Simulation summary

bare Si0.5Ge0.5(100), with buckled dimers (p(2×2)), C atom (bonded to H and 2 C) of intact adsorbed acetylacetone (enol), coverage 0.82 per nm² | r²SCAN on r²SCAN+rVV10 geometries (remark: one random arrangement of the alloy) | Bader charge of C (ground state): 0.06 e | Bader charge of C (with the core hole, counting its charge): -1.22 e | adsorbate's gain of Bader electrons with the core hole (which overstates the charge transfer): 0.31
fully oxygen-covered TiN(111), with the O adatoms extending the N sublattice and a third of them carrying H, C atom (in a molecule with no bond to the surface; bonded to 3 H and O) of intact adsorbed MeOH, adsorbate coverage of 1.08 per nm² | r²SCAN on r²SCAN+rVV10 geometries (remark: an idealized termination) | Bader charge of C (ground state): 0.60 e
surface-hydroxylated m-ZrO2(-111) (4.5 OH_br/nm²), C atom (bonded to O and Ru; one of 3 alike) of intact adsorbed tricarbonyl(1,3-cyclohexadiene)ruthenium, adsorbate coverage of 0.75 per nm² | r²SCAN on r²SCAN+rVV10 geometries | Bader charge of C (ground state): 0.95 e | Bader charge of C (with the core hole, counting its charge): 0.41 e | adsorbate's gain of Bader electrons with the core hole (which overstates the charge transfer): 0.11 | range of the initial-state C 1s shifts over the like atoms (highest less lowest): 0.07 eV
clean (111) surface of iridium, C atom (in C4H10AlO; bonded to H, O and 2 C) of the adsorbed product of the step AlMe2(OiPr) → AlMe(OiPr)* + Me*, adsorbate coverage of 0.98 per nm² | r²SCAN on r²SCAN+rVV10 geometries (remark: the product may have lower forms) | Bader charge of C (ground state): 0.48 e | Bader charge of C (with the core hole, counting its charge): -0.57 e | adsorbate's gain of Bader electrons with the core hole (which overstates the charge transfer): 0.48
HfO2(-111) (monoclinic, hydroxylated, 2.3 terminal OH nm⁻² + 2.3 bridging OH nm⁻²), C atom (bonded to 3 H and Si; C-Si 1.85 Å) of intact adsorbed SiMe2Cl2, adsorbate coverage of 0.76 per nm² | r²SCAN on r²SCAN+rVV10 geometries (remark: partly dissociated, with a bond stretched by over 18%; at best metastable, as a reacted form is lower) | Bader charge of C (ground state): -0.76 e | Bader charge of C (with the core hole, counting its charge): -1.42 e | adsorbate's gain of Bader electrons with the core hole (which overstates the charge transfer): 0.12
adsorbate-free Si(100) with buckled Si-Si dimers in a p(2×2) arrangement, C atom (bonded to 2 H, N and C; C-N 1.46 Å, C-C 1.53 Å; one of 2 alike) of intact adsorbed Zr(NEtMe)4, adsorbate coverage of 0.42 per nm² | r²SCAN on r²SCAN+rVV10 geometries (remark: partly dissociated, with a bond stretched by over 18%) | Bader charge of C (ground state): 0.35 e | Bader charge of C (with the core hole, counting its charge): -0.75 e | adsorbate's gain of Bader electrons with the core hole (which overstates the charge transfer): 0.25 | range of the initial-state C 1s shifts over the like atoms (highest less lowest): 0.15 eV
clean (111) surface of nickel, C atom (in C5MoO5; bonded to O and Mo; one of 2 alike) of reacted Mo(CO)6 (split into C5MoO5 (on Ni) and CO (on Ni)), adsorbate coverage of 1.20 per nm² | r²SCAN on r²SCAN+rVV10 geometries (remark: other products may be lower) | Bader charge of C (ground state): 0.95 e | Bader charge of C (with the core hole, counting its charge): 0.29 e | local spin moment of C (ground state): 0.00 μB | local spin moment of C (with the core hole): -0.14 μB | adsorbate's gain of Bader electrons with the core hole (which overstates the charge transfer): 0.93
α-alumina in R-3c, #167, silicon dopant on an aluminum site complexed with a carbon dopant on an aluminum site (Si(Al)–C(Al)), charge 0, atom: C with 3 O at 1.50 Å and 1 Al at 2.10 Å, part of the defect | r²SCAN | Bader charge of C (ground state): 0.83 e